According to HSE06 (relaxed in HSE06), one N atom replacing one O atom in a-InGaZnO4 cooled at a rate of 270 K ps⁻¹ (original O-site coordination: 1 Ga + 2 In at 1.82, 2.13 and 2.18 Å, respectively) (remark: a learned potential made the glass; not checked against measurements, and a related check on crystals missed; the RPA puts such levels lower in energy; one site in one model) has a (+/-) thermodynamic transition level below the conduction band edge of 0.74 eV.
According to DFT-HSE06, nitrogen substituting for oxygen in amorphous indium gallium zinc oxide (In:Ga:Zn = 1:2:1) (at an O site originally bonded to Ga at 1.84 Å, Zn at 1.88 Å, Ga at 1.88 Å) (remark: a learned potential made the glass; not checked against measurements, and a related check on crystals missed; the RPA puts such levels lower in energy; one site in one model; may include the glass's own relaxation) has a (+/-) thermodynamic transition level below the conduction band edge of 0.52 eV.
At the HSE06 (relaxed in HSE06) level, oxygen vacancy (V_O) in amorphous indium gallium zinc oxide with In:Ga:Zn = 3:1:1 (168-atom model no. 8) (remark: a learned potential made the glass; not checked against measurements; the RPA puts such levels lower in energy) shows an E_c − E(+2/0), lowest-energy site for each charge state of -0.65 eV.
At the DFT-HSE06 level, N on O's site in amorphous In-Ga-Zn oxide (In:Ga:Zn = 2:2:1) (at an O site originally bonded to Ga at 1.82 Å, Ga at 1.86 Å, Zn at 1.95 Å) (remark: a learned potential made the glass; not checked against measurements, and a related check on crystals missed; a single hole may be bound too weakly; one site in one model) shows a (+/0) thermodynamic transition level below the conduction band edge of 0.95 eV, a (0/-) thermodynamic transition level below the conduction band edge of 0.11 eV, a (+/0) thermodynamic transition level above the valence band edge of 1.52 eV and a (0/-) thermodynamic transition level above the valence band edge of 2.36 eV.
According to DD-PBE0, nitrogen substituting for oxygen in amorphous indium gallium zinc oxide (In:Ga:Zn = 2:3:1) (at an O site originally bonded to Ga at 1.86 Å, In at 2.05 Å, Ga at 2.23 Å) (remark: a learned potential made the glass; not checked against measurements, and a related check on crystals missed; one site in one model; may include the glass's own relaxation) has a (+/-) thermodynamic transition level below the conduction band edge of 1.30 eV and a (+/-) thermodynamic transition level above the valence band edge of 2.45 eV.
At the DFT-HSE06 level, O interstitial in amorphous In-Ga-Zn-O (In:Ga:Zn = 3:1:2) (site that forms a peroxide in charge state 0, with one O bonded to Ga at 1.92 Å and Zn at 1.98 Å and the other to Ga at 2.02 and 2.09 Å) (remark: a learned potential made the glass; not checked against measurements, and a related check on crystals missed; the RPA puts such levels lower in energy; one site in one model) shows a (0/2-) thermodynamic transition level below the conduction band edge of 0.57 eV.
According to DD-PBE0, interstitial O in amorphous In-Ga-Zn oxide (In:Ga:Zn = 10:1:1) (at a site where it rests at charge 0 as a peroxide ion, with O bonded to In at 2.24 Å, Ga at 2.26 Å, In at 2.27 Å, and O bonded to In at 2.14 Å, In at 2.29 Å) (remark: a learned potential made the glass; not checked against measurements, and a related check on crystals missed; one site in one model) has a (0/2-) thermodynamic transition level below the conduction band edge of 0.78 eV and a (0/2-) thermodynamic transition level above the valence band edge of 1.94 eV.
At the DFT-HSE06 level, O interstitial in amorphous In-Ga-Zn-O (In:Ga:Zn = 2:1:1) (peroxo species when q = 0, r(O–In) = 2.25, 2.27, 2.28 Å and, for the partner atom, r(O′–In) = 2.15, 2.59 Å) (remark: a learned potential made the glass; not checked against measurements, and a related check on crystals missed; a single hole may be bound too weakly; one site in one model; a lower form of another sort isn't counted) shows a (0/-) thermodynamic transition level below the conduction band edge of 1.00 eV, a (-/2-) thermodynamic transition level below the conduction band edge of 1.49 eV, a (0/-) thermodynamic transition level above the valence band edge of 1.47 eV and a (-/2-) thermodynamic transition level above the valence band edge of 0.98 eV.
At the HISS level, O interstitial in an amorphous In-Zn mixed oxide (In:Zn = 5:1 by moles of metal) (site hosting a peroxo group at defect charge 0, one O having In neighbors at 2.11 and 2.27 Å, its partner Zn at 2.15 Å and In at 2.23 and 2.23 Å) (remark: a learned potential made the glass; not checked against measurements, and a related check on crystals missed; one site in one model) shows a (0/2-) thermodynamic transition level below the conduction band edge of 0.69 eV and a (0/2-) thermodynamic transition level above the valence band edge of 2.12 eV.
At the HISS level, nitrogen substituting for oxygen in amorphous indium zinc oxide with In:Zn = 1:1 (original O-site coordination: 1 Zn + 2 In at 1.95, 2.05 and 2.11 Å, respectively) (remark: a learned potential made the glass; not checked against measurements, and a related check on crystals missed; one site in one model) shows a (+/-) thermodynamic transition level below the conduction band edge of 0.54 eV and a (+/-) thermodynamic transition level above the valence band edge of 2.43 eV.